DFT results

Q³ α-cristobalite SiO2(101) surface (4.9 SiOH nm⁻²), band of the O-H stretch of hydrogen-bonded OH bonded to Hf and Si (one mode per cell) at the reacting site before the step O-HfCl3* + NH3 → O-HfCl2(NH2)* + HCl (earlier: HfCl4 binds at O-H and loses Cl as HCl), lateral cell size 1.6 nm²
functional: PBEsol
remark: not checked against measurements; rough, from few k-points
IR intensity per cell summed over both in-plane directions: 920 km/mol

clean Si(001)-2×1, band of the antisymmetric C-H stretch of CH3 bonded to Si (2 modes per cell) at the reacting site after the step SiH3CH3(g) → SiH2CH3* + H* (at neighbouring atoms of two dimers in one row (bare Si and bare Ge)), 2.4 nm² cell
functional: rev-vdW-DF2
remark: not checked against measurements; the product may have lower forms
IR intensity per cell with the field normal to the surface: 1.1 km/mol

Si3N4 (amorphous, surface NH2: 4.3 nm⁻², surface NH: 4.3 nm⁻²), band of the symmetric N-H stretch of weakly hydrogen-bonded NH2 bonded to Si (one mode per cell), lateral cell size 1.2 nm²
functional: PBEsol
remark: not checked against measurements; one small patch, and a learned potential made the glass
IR intensity per cell with the field normal to the surface: 7.2 km/mol

Ge(100)-2×1 saturated with one OH and one H per dimer (OH groups aligned on one side of the row), band of the bend of OH bonded to Ge (the lower in wavenumber of 2 such; one mode per cell) at the reacting site after the step O-H* + HfCl4 → O-HfCl3* + HCl, lateral cell size 1.3 nm²
functional: r2SCAN+rVV10
remark: not checked against measurements; this method's intensities are noisy on Si and Ge, and weak ones by twofold or more; the product may have lower forms
IR intensity per cell with the field normal to the surface: 12 km/mol